Task: estimate the DFT-r2SCAN result for cubic ScZrPdPt [F-43m, No. 216].
Answer: D(E<sub>F</sub>) 0.81 per eV per atom

Q: What does DFT-r2SCAN give for tetragonal HfPd<sub>14</sub>Al [P4/mmm, No. 123]?
A: The interband contribution to ε<sub>2</sub> at 3 eV is 13 and the interband contribution to ε<sub>2</sub> at 5 eV is 6.0.

Q: What does r²SCAN+rVV10 give for Cs4HTeI [I4mm]?
A: The average Bader charge of Cs is 0.76 e, the average Bader charge of H is -0.75 e, the average Bader charge of Te is -1.47 e and the average Bader charge of I is -0.82 e.

Q: What does DFT-r2SCAN give for orthorhombic AgBiSCl<sub>2</sub> [Cmcm, No. 63]?
A: The r2SCAN band gap before spin-orbit correction is 1.32 eV.

Task: estimate the DFT-r2SCAN result for tetragonal Ru<sub>2</sub>TaSn [I4/mmm, No. 139].
Answer: unscreened plasma energy of the conduction electrons 4.07 eV, minimum principal-axis bare plasma energy ħω_p,min 1.70 eV, lowest volume plasmon energy E<sub>p</sub> 21.13 eV, solar absorptivity of the opaque material 47 %, visible light transmission (VLT) through a 10 nm film 16 % and width of the energy range where the principal components of Re ε differ in sign 0.79 eV

Q: What does r²SCAN+U give for monoclinic LiFe(SO<sub>4</sub>)(OH) [P2<sub>1</sub>/c, No. 14]?
A: The elastic constant C<sub>11</sub> is 75.6 GPa, the elastic constant C<sub>12</sub> is 34.9 GPa, the elastic constant C<sub>13</sub> is 40.3 GPa, the elastic constant C<sub>22</sub> is 118 GPa, the elastic constant C<sub>23</sub> is 52.5 GPa and the elastic constant C<sub>33</sub> is 108 GPa.

Q: What does DFT-r2SCAN give for tetragonal YGa<sub>2</sub>Sb [P4/mmm, No. 123]?
A: The width of the energy range where the principal components of Re ε differ in sign is 0.00 eV and the average interband ε₂ between 800 and 2500 nm is 67.

Q: What does r²SCAN+rVV10 give for monoclinic Tl(NH<sub>3</sub>)<sub>2</sub>Br [C2/c, No. 15]?
A: The mean atoms-in-molecules (AIM) basin volume for Tl is 34.8 Å³, the mean atoms-in-molecules (AIM) basin volume for N is 17.4 Å³, the mean atoms-in-molecules (AIM) basin volume for H is 4.1 Å³ and the mean atoms-in-molecules (AIM) basin volume for Br is 39.7 Å³.

Task: estimate the DFT-r2SCAN result for Hf3Au2Zn4 [C2/m].
Answer: unscreened plasma energy of the conduction electrons 4.38 eV, minimum principal-axis bare plasma energy ħω_p,min 3.37 eV, lowest volume plasmon energy E<sub>p</sub> 14.93 eV, −ε<sub>1</sub>/ε<sub>2</sub> at 633 nm 0.06, solar absorptivity of the opaque material 43 % and visible light transmission (VLT) through a 10 nm film 25 %

Task: estimate the DFT-r2SCAN result for hexagonal Zr<sub>3</sub>ZnC<sub>2</sub> [P6<sub>3</sub>/mmc, No. 194].
Answer: occupation n_4d per Zr atom 2.9, occupation n_3d per Zn atom 9.9, occupied Zn 3d band centre relative to E<sub>F</sub> -6.77 eV, occupation n_2p per C atom 3.3 and occupied C 2p band centre relative to E<sub>F</sub> -2.91 eV

Q: What does DFT-r2SCAN give for Ir4Sn3Si [Pm]?
A: The B<sub>0</sub> is 160 GPa.

Q: What does r²SCAN+rVV10 give for triclinic LiPd(IO<sub>3</sub>)<sub>4</sub> [P-1, No. 2]?
A: The abs(m<sub>spin</sub>) on Pd (SOC) is 0.56 μB.

Task: estimate the DFT-HSE06 result for rhombohedral Ag<sub>2</sub>ZrCl<sub>6</sub> [R-3, No. 148].
Answer: calculated E<sub>g</sub>^dir 4.08 eV and calculated band gap in the presence of spin-orbit coupling 3.90 eV

Task: estimate the DFT-r2SCAN result for ScHfCoRu [P4mm].
Answer: density of states at the Fermi level with spin-orbit coupling 0.29 per eV per atom and atomization energy per atom with SOC 5.77 eV per atom

Task: estimate the DFT-r2SCAN result for L12 ZrIr<sub>3</sub>.
Answer: volume-normalized absorption cross section of a small nanosphere in water (400–700 nm) 9.7 μm²/μm³ and volume-normalized absorption cross section of a small nanosphere in water (700–1350 nm) 4.9 μm²/μm³

Task: estimate the DFT-r2SCAN result for tetragonal Ti<sub>2</sub>NiPdCu<sub>2</sub>In<sub>2</sub> [P-4m2, No. 115] (remark: metallic, and in good metals electrons carry most of the heat).
Answer: ratio of bulk modulus to shear modulus 3.29, longitudinal sound velocity 4.94 km s⁻¹, sound velocity v<sub>T</sub> (shear mode) 2.30 km s⁻¹, v<sub>m</sub> 2.59 km s⁻¹, T<sub>Debye</sub> 312 K and κ<sub>L</sub>,min 0.87 W m⁻¹ K⁻¹

Task: estimate the DFT-r2SCAN result for monoclinic CuZn<sub>2</sub>Ta<sub>2</sub>O<sub>8</sub> [C2/c, No. 15].
Answer: magnetization M 0.08 μ_B/atom

Task: estimate the DFT-r2SCAN result for BaAgAlSn2 [I-4m2].
Answer: average volume per atom 27.1 A^3/atom

Task: estimate the DFT-r2SCAN result for orthorhombic LaY<sub>2</sub>Mg<sub>3</sub>Ir<sub>2</sub>Pd [Amm2, No. 38].
Answer: volume-normalized absorption cross section of a small nanosphere in water (400–700 nm) 16 μm²/μm³ and volume-normalized absorption cross section of a small nanosphere in water (700–1350 nm) 5.1 μm²/μm³

Task: estimate the r²SCAN+U shifted to the HSE06 gap result for cubic Sr<sub>2</sub>NiTiO<sub>6</sub> [Fm-3m, No. 225].
Answer: optical absorption coefficient for vertical transitions at a wavelength of 589 nm 6.6 per μm and ideal PCE at 0.5 μm absorber thickness (direct transitions only) 16.9 %

Q: What does DFT-r2SCAN give for tetragonal Ta<sub>5</sub>W<sub>4</sub>Au [P4/mmm, No. 123]?
A: The Drude plasma frequency is 4.29 eV, the v<sub>F</sub>,rms is 3.59 ×10⁵ m/s, the ρ<sub>0</sub> × λ is 11.3 ×10⁻¹⁶ Ω m², the plasma frequency along the direction where it is lowest is 3.44 eV, the ω<sub>p</sub>,max is 4.65 eV and the product of resistivity and electron mean free path along the most favourable axis is 9.51 ×10⁻¹⁶ Ω m².

Task: estimate the DFT-r2SCAN result for ZrCuGa2 [Cmcm].
Answer: elastic constant C<sub>44</sub> 11.6 GPa, elastic constant C<sub>55</sub> 113 GPa and elastic constant C<sub>66</sub> 65.9 GPa

Q: What does r²SCAN+rVV10 give for triclinic C<sub>13</sub>H<sub>8</sub>Br<sub>2</sub>ClN<sub>3</sub>O<sub>2</sub> [P-1, No. 2]?
A: The effective hole mass 5° away from the [110] direction is 4.5 m₀, the effective hole mass 29° away from the [1−11] direction is 6.1 m₀ and the effective hole mass 21° away from the [1−1−1] direction is 7.4 m₀.

Q: What does DFT-r2SCAN give for TaCoRuIr [Pmmm]?
A: The elastic constant C<sub>11</sub> is 413 GPa, the elastic constant C<sub>12</sub> is 234 GPa, the elastic constant C<sub>13</sub> is 231 GPa, the elastic constant C<sub>22</sub> is 341 GPa, the elastic constant C<sub>23</sub> is 176 GPa and the elastic constant C<sub>33</sub> is 420 GPa.

Q: What does r²SCAN+rVV10 give for tetragonal Rb<sub>2</sub>PdBr<sub>4</sub>Cl<sub>2</sub> [I4/mmm, No. 139]?
A: The occupation n_4p per Rb atom is 6.0, the normalized first moment of the occupied Rb 4p projected density of states about the VBM is -9.22 eV, the occupation n_4d per Pd atom is 8.4, the normalized first moment of the occupied Pd 4d projected density of states about the VBM is -3.76 eV, the occupation n_4p per Br atom is 5.4 and the normalized first moment of the occupied Br 4p projected density of states about the VBM is -1.66 eV.

Task: estimate the r²SCAN + spin-orbit coupling result for monoclinic BaYF<sub>5</sub> [C2/c, No. 15].
Answer: r2SCAN band gap with spin-orbit coupling 8.15 eV

Q: What does DFT-r2SCAN give for hexagonal Y<sub>2</sub>CSb [P6<sub>3</sub>/mmc, No. 194]?
A: The B<sub>0</sub> is 90 GPa.

Task: estimate the GW (G0W0@r²SCAN) result for cubic PtIn<sub>6</sub>Ga<sub>2</sub>O<sub>8</sub> [Fm-3m, No. 225].
Answer: calculated E<sub>gap</sub> 1.78 eV

Task: estimate the r²SCAN+rVV10 result for BiP [C2/m].
Answer: P–P nearest-neighbor distance 2.20 angstrom and nearest-neighbour Bi–P distance 2.77 angstrom

Q: What does r²SCAN+rVV10 give for triclinic As<sub>2</sub>Se<sub>2</sub>S [P-1, No. 2]?
A: The average volume per atom is 26.5 A^3/atom.

Q: What does DFT-r2SCAN give for orthorhombic Er<sub>2</sub>Al [Pnma, No. 62]?
A: The volume-normalized absorption cross section of a small nanosphere in water (400–700 nm) is 18 μm²/μm³ and the volume-normalized absorption cross section of a small nanosphere in water (700–1350 nm) is 5.3 μm²/μm³.

Q: What does DFT-r2SCAN give for Ir-193 Mossbauer data on tetragonal Cr<sub>2</sub>NiIr<sub>9</sub> [P4/mmm, No. 123]?
A: The average isomer shift relative to Ir metal is 0.57 mm/s.